Calculated properties

crystal & symmetry & method & remark & result \\
\hline
antiperovskite Mg$_3$NBi & - & PET-MAD-S 1.6 (machine-learned potential) & without LO-TO splitting & ω$_{max}$(Γ) 398 cm^-1 \\
MgCd3S4 & P3m1 & HSE06 & without LO-TO splitting & ω$_{max}$(Γ) 362 cm^-1 \\
Hf$_2$SnTiO$_8$ & Cmm2 & r2SCAN & - & formation energy from the elements -3.15 eV/atom \\
V3Te4 & P63/m & r2SCAN & - & lowest ω$_{opt}$(Γ) (< 0 if imaginary) 48.28 cm^-1 \\